{"compound": "cubic Y2O3", "space_group": "Ia-3", "system": "Bi_Y center, net charge +1, electron spin 1/2, host Y site with 6 bonds to O averaging 2.28 Å, symmetry close to S6", "method": "DFT-HSE06", "remark": "this charge is never the stable one", "sum of Bi atomic spin populations [electrons]": 0.18, "sum of O atomic spin populations [electrons]": 0.80, "sum of Y atomic spin populations [electrons]": 0.02}